DFT results

Calculations on orthorhombic YFeO₃ (Pnma, #62) with r²SCAN+U yield a magnetic moment of 0.00 Bohr magnetons per atom. Calculations on Ca₃Au₈Bi (R3m, #160) with r²SCAN yield a ρλ product along the least favorable axis of 41.9 ×10⁻¹⁶ Ω m². With r²SCAN, we obtain for the Mössbauer signal from 193Ir nuclei in Ti₃TaIr₂ (P4/mmm, #123) an iridium isomer shift referenced to metallic iridium of 1.33 mm/s. Calculations on Th₂Ni₇ (R3̄m, #166) with r²SCAN yield a saturation magnetization of 0.061 T and a spin polarization at E_F of -42 %. With r²SCAN, we obtain for Y₂Ni₂Al (Cmmm, #65) a reflectance at a wavelength of 450 nm of 51 %, a reflectance at a wavelength of 550 nm of 56 %, a reflectance at a wavelength of 633 nm of 59 % and a reflectance at a wavelength of 650 nm of 59 %. Calculations on BaMg₂AuIn (I4mm, #107) with r²SCAN (remark: elastically unstable) yield an elastic tensor component C11 of 42.3 GPa, an elastic tensor component C12 of 44.1 GPa, an elastic tensor component C13 of 40.1 GPa, an elastic tensor component C33 of 50.2 GPa, an elastic tensor component C44 of 23.0 GPa and an elastic tensor component C66 of 16.3 GPa. Calculations on La₆RuSb₂ (P6̄2m, #189) with r²SCAN+rVV10 yield a mean La Bader volume of 27.7 Å³, a mean Ru Bader volume of 31.1 Å³ and a mean Sb Bader volume of 40.0 Å³. Calculations on BaPd₂Sn (Pmmn, #59) with r²SCAN yield a Pd–Sn nearest-neighbor distance of 2.71 Å and a Ba–Pd nearest-neighbor distance of 3.23 Å.